r2SCAN+SOC gives Pd2PtTi [#123] a calculated energy gap of 0.00 eV.
DD-r2SCANH+SOC predicts that Ag4Nb3O12Ta [#229] has a calculated energy gap of 3.12 eV.
HSE12s gives PbSSnTe [#47] a calculated energy gap of 0.00 eV.
hybrid DFT (HSE06) gives F7RbTl2(100) [#65] (slab thickness = 3.4 Å) a calculated energy gap of 3.97 eV.